Simulation summary

r2SCAN meta-GGA gives a vacancy of O in HfO2 (Pca21) (on the O site with 4 Hf neighbours at a mean 2.18 Å, net spin 0 μB at charge +2 and 1 μB at charge +1, in a metastable form at charge +1) (remark: such energies were too low in their lab check) a vertical transition energy for radiative electron capture, initial charge state +2 of 0.61 eV, a vertical absorption energy for exciting an electron from the defect at charge +1 to the conduction band of 3.31 eV, a vertical emission energy for radiative hole capture at charge state +1 of 1.63 eV and a vertical optical ionization energy, hole to the valence band, initial charge state +2 of 4.33 eV.
DD-r2SCAN gives silver incorporated on the gallium sublattice (Ag_Ga) in beta-Ga2O3 (C2/m, #12) (on the Ga site with 6 O neighbours at a mean 2.00 Å, net spin 0 μB at charge +2 and 1 μB at charge +1) (remark: a lower electronic state was found; such values missed their lab check) a vertical transition energy for radiative electron capture, initial charge state +2 of 3.68 eV.
HSE06 hybrid DFT gives interstitial Mo in wurtzite GaN (P63mc) (net spin 0 μB at charge +4 and 1 μB at charge +3, in a metastable form at charge +3) (remark: such energies were too low in their lab check) a vertical transition energy for radiative electron capture, initial charge state +4 of 1.19 eV, a vertical absorption energy for exciting an electron from the defect at charge +3 to the conduction band of 3.09 eV, a vertical emission energy for radiative hole capture at charge state +3 of 0.12 eV and a vertical optical ionization energy, hole to the valence band, initial charge state +4 of 2.02 eV.
HSE06 hybrid DFT predicts that arsenic incorporated on the silicon sublattice adjacent to the hydrogen interstitial (As_Si–H_i) in α-quartz SiO2 (P3_221, #154) (net spin 0 μB at charge +2 and 1 μB at charge +1) (remark: it has rearranged away from the named sites; one charge is never the lowest (negative U); the pair isn't bound at some charges; such energies were too low in their lab check) has a vertical transition energy for radiative electron capture, initial charge state +2 of 1.83 eV and a vertical optical ionization energy, hole to the valence band, initial charge state +2 of 6.00 eV.
r2SCAN meta-GGA gives titanium incorporated on the silicon sublattice adjacent to a carbon monovacancy (Ti_Si–V_C) in 4H-SiC (P6_3mc, #186) (on the hexagonal site of C and the quasi-cubic site of Si, net spin 0 μB at charge +2 and 1 μB at charge +1) (remark: such energies were too low in their lab check) a vertical transition energy for radiative electron capture, initial charge state +2 of 1.71 eV, a vertical absorption energy for exciting an electron from the defect at charge +1 to the conduction band of 2.52 eV, a vertical emission energy for radiative hole capture at charge state +1 of 0.09 eV and a vertical optical ionization energy, hole to the valence band, initial charge state +2 of 0.90 eV.
DD-r2SCAN gives the iridium interstitial (Ir_i) in Si (net spin 1 μB at charge 0 and 0 μB at charge -1) (remark: such values missed their lab check) a vertical transition energy for radiative electron capture, initial charge state 0 of 0.35 eV, a vertical absorption energy for exciting an electron from the defect at charge -1 to the conduction band of 0.72 eV, a vertical emission energy for radiative hole capture at charge state -1 of 0.43 eV and a vertical optical ionization energy, hole to the valence band, initial charge state 0 of 0.80 eV.
DD-r2SCAN gives an aluminum monovacancy (V_Al) in α-Al2O3 (R-3c, #167) (net spin 1 μB at charge -2 and 0 μB at charge -3) (remark: such values missed their lab check) a vertical transition energy for radiative electron capture, initial charge state -2 of 5.47 eV, a vertical absorption energy for exciting an electron from the defect at charge -3 to the conduction band of 8.76 eV, a vertical emission energy for radiative hole capture at charge state -3 of 1.39 eV and a vertical optical ionization energy, hole to the valence band, initial charge state -2 of 4.68 eV.
DD-r2SCAN gives a nitrogen antisite on the silicon site (N_Si) in β-Si3N4 (net spin 1 μB at charge 0 and 0 μB at charge -1, in a metastable form at charge 0) (remark: such values missed their lab check) a vertical transition energy for radiative electron capture, initial charge state 0 of 3.64 eV, a vertical absorption energy for exciting an electron from the defect at charge -1 to the conduction band of 5.54 eV, a vertical emission energy for radiative hole capture at charge state -1 of 1.41 eV and a vertical optical ionization energy, hole to the valence band, initial charge state 0 of 3.31 eV.
HISS predicts that carbon incorporated on the nitrogen sublattice (C_N) in AlN (net spin 0 μB at charge +5 and 1 μB at charge +4, in a metastable form at charge +4) (remark: it has rearranged away from the named sites; an unsure charge correction; such values missed their lab check) has a vertical transition energy for radiative electron capture, initial charge state +5 of 4.51 eV and a vertical optical ionization energy, hole to the valence band, initial charge state +5 of 2.11 eV.